Computed values

| Crystal | Case | Theory | Mean distance from Si to 3 O neighbours (for the defect's Si) [Å] | Bond length N-Si (at the defect) [Å] |
|---|---|---|---|---|
| α-aluminium oxide | Si-N pair (Si_Al–N_O), C1-symmetric defect with net charge +1 | PBEsol at r²SCAN's lattice | 1.801 | 1.790 |